DFT results

A (001) film of NiH (about 9 Å thick) was studied in DFT-LDA, where its WF equals 5.2 eV.
A film, in (111) orientation, of In (~9 Å thick, outermost In replaced by W) was studied in GGA-PBEsol, where its WF equals 4.4 eV.
A (010)-oriented surface of tantalum vanadium hydride (TaVH) in Fdd2, No. 43 (d<sub>slab</sub> = 9.1 Å) was studied in r2SCAN+rVV10, where its WF equals 4.5 eV.
The (010) surface of PtPdSi2 in Pmc21 (18.2 Å film) was studied in GGA-PBE, where its WF equals 4.8 eV.
Within GGA-PBE, a (10-10)-oriented surface of titanium tantalum carbide (TiTaC<sub>2</sub>) in R-3m, No. 166 (d<sub>slab</sub> = 3.6 Å) is found to have a WF of 3.7 eV.
A sheet of ZrPtP2F2 in Pm (2 layers) was studied in PBE+D3(BJ) (remark: doubtful), where its WF equals 4.7 eV.
Within GGA-PBE, a (010)-oriented surface of titanium niobium oxide (TiNbO<sub>4</sub>) in Cmmm, No. 65 (d<sub>slab</sub> = 6.8 Å) is found to have a WF of 4.1 eV.
Within GGA-PBEsol, a (010)-oriented surface of Nb<sub>2</sub>Cr<sub>2</sub>CN in P2<sub>1</sub>/m, No. 11 (d<sub>slab</sub> = 7.6 Å) (remark: doubtful) is found to have a WF of 4.0 eV.
Within WC, a (100)-oriented surface of titanium iron antimonide (TiFeSb<sub>4</sub>) in I422, No. 97 (d<sub>slab</sub> = 13.3 Å) is found to have a WF of 4.6 eV.
A 2D sheet of GeSb<sub>2</sub>SeTe<sub>3</sub> in R3m, No. 160 (2-layer-thick film) was studied in rev-vdW-DF2 (remark: doubtful), where its WF equals 5.4 eV.
A (10-10)-oriented surface of ordered Cd<sub>0.5</sub>Mg<sub>0.5</sub>O in R-3m, No. 166 (d<sub>slab</sub> = 4.5 Å) was studied in GGA-PBE, where its WF equals 4.7 eV.
Within RPBE, a film, in (001) orientation, of hafnium carbide (HfC) (~9 Å thick, outermost Hf replaced by Zr) is found to have a WF of 3.3 eV.
Within GGA-PBE, a (110)-oriented surface of cobalt cadmium silicide (Co<sub>2</sub>CdSi) in P4/mmm, No. 123 (d<sub>slab</sub> = 3.9 Å) is found to have a WF of 4.5 eV.
A (100)-oriented surface of HFeSe<sub>2</sub> in Pnma, No. 62 (d<sub>slab</sub> = 17.9 Å) was studied in GGA-PBE (remark: doubtful), where its WF equals 4.8 eV.
Within DFT-LDA, a (0001)-oriented surface of hexagonal NbSi<sub>2</sub> (d<sub>slab</sub> = 6.6 Å) is found to have a WF of 4.3 eV. In experiments on NbSi2 (P6222), the work function is 4.18 eV (298 K).
A (10-10)-oriented surface of NiAs-type SnCu (d<sub>slab</sub> = 7.1 Å) was studied in GGA-PBEsol, where its WF equals 4.2 eV.